Calculations on cubic YRh5 intermetallic (#216) with PBE yield an energy of formation of -0.18 eV/atom.
With PBE, we obtain for Ce2SbP (R-3m) an energy of formation of -1.26 eV/atom.
With PBE, we obtain for tetragonal Sr2MnO3Cl (#129) an energy of formation of -2.39 eV/atom.
With r2SCAN, we obtain for monoclinic holmium nickel indium germanide Ho4Ni2InGe4 (#12) an energy of formation of -0.87 eV/atom.
Calculations on Zn4Te3S (P-43m) with r²SCAN+rVV10 yield an energy of formation of -0.60 eV/atom.
Calculations on Na3UO4 (Cmmm) with r²SCAN+U yield an energy of formation of -2.63 eV/atom. Experimentally, Na3UO4 (cubic) has a formation enthalpy of -2023.8 kJ/mol (298 K).
With r2SCAN, we obtain for tetragonal LuSbO4 (#88) an energy of formation of -2.54 eV/atom.
Calculations on monoclinic KInGe2O6 (#15) with r2SCAN yield an energy of formation of -1.91 eV/atom.
With r²SCAN+U, we obtain for TbCrO4 (P21/c) an energy of formation of -2.73 eV/atom.
Calculations on KFe2F6 (Imm2) with r²SCAN+U yield an energy of formation of -2.73 eV/atom.
With r2SCAN, we obtain for tetragonal silver indium telluride AgInTe (#129) an energy of formation of -0.13 eV/atom.
With r²SCAN+rVV10, we obtain for trigonal zinc cobalt sulfide ZnCoS2 (#156) an energy of formation of -0.70 eV/atom.
Calculations on tetragonal thallium molybdenum fluoride Tl2MoF6 (#139) with r²SCAN+U yield an energy of formation of -2.44 eV/atom.
Calculations on rhombohedral chromium iron germanide Cr4Fe5Ge2 (#166) with PBEsol yield an energy of formation of 0.00 eV/atom.
Calculations on trigonal nickel rhodium chloride NiRhCl6 (#149) with r²SCAN+U yield an energy of formation of -0.79 eV/atom.
With r2SCAN, we obtain for rhombohedral strontium niobium oxide Sr3Nb2O8 (#166) an energy of formation of -3.14 eV/atom.
Calculations on hexagonal barium aluminum silicide Ba4Al5Si3 (#187) with r2SCAN yield an energy of formation of -0.42 eV/atom.
With r2SCAN, we obtain for trigonal cesium potassium ruthenium oxide CsKRuO4 (#164) an energy of formation of -1.48 eV/atom.
With r2SCAN, we obtain for Ni3Sc2S6 (P-31m) an energy of formation of -1.21 eV/atom.
With r2SCAN, we obtain for K2La2MnTe5 (Cm) an energy of formation of -1.49 eV/atom.
With r2SCAN, we obtain for hexagonal lanthanum osmium silicide LaOs3Si2 (#191) an energy of formation of -0.40 eV/atom.
With r2SCAN, we obtain for orthorhombic BaCdOS (#63) an energy of formation of -1.84 eV/atom.
Calculations on YFe2S4 (P-1) with r2SCAN yield an energy of formation of -1.12 eV/atom.
With r2SCAN, we obtain for cubic ScCoNi4 intermetallic (#216) an energy of formation of -0.21 eV/atom.
With r2SCAN, we obtain for triclinic LaCuSeS (#1) an energy of formation of -1.62 eV/atom.
Calculations on trigonal lithium zinc scandium sulfide Li5Zn6Sc3S13 (#156) with r2SCAN yield an energy of formation of -1.47 eV/atom.
Calculations on tetragonal potassium copper oxide K3CuO2 (#136) with PBE yield an energy of formation of -1.06 eV/atom.
Calculations on orthorhombic thorium rhodium germanide ThRhGe (#62) with r2SCAN yield an energy of formation of -0.95 eV/atom.
With r2SCAN, we obtain for orthorhombic rubidium potassium oxide RbKO2 (#59) an energy of formation of -1.15 eV/atom.
Calculations on cubic silver titanium oxide AgTiO3 (#204) with r2SCAN yield an energy of formation of -2.00 eV/atom.
Calculations on cubic MnRh2Zn intermetallic (#225) with r2SCAN yield an energy of formation of -0.46 eV/atom.
Calculations on hexagonal Zr2Ti3BSb3 (#193) with r²SCAN+rVV10 yield an energy of formation of -0.66 eV/atom.